{"formula": "HfWTi2O8", "sg": "Cmm2", "xc": "HSE03", "maximum atom-resolved spin moment [μB]": 0.507}